r2SCAN gives BaAg2SiSeS3 [P1, No. 1] (remark: signs depend on the cell's orientation) a piezoelectric stress coefficient (e31) of -0.20 C/m², a piezoelectric stress coefficient (e32) of 0.13 C/m², a piezoelectric stress coefficient (e33) of 0.10 C/m², a piezoelectric stress coefficient (e34) of 0.02 C/m², a piezoelectric stress coefficient (e35) of -0.02 C/m² and a piezoelectric stress coefficient (e36) of -0.09 C/m².